| Crystal | Space group | Theory | Net moment [μB/atom] |
|---|---|---|---|
| Hf10ScN12 | P-31m | r2SCAN | 0.00 |
| SnZnAs2P12 | Pnma | PBEsol | 0.00 |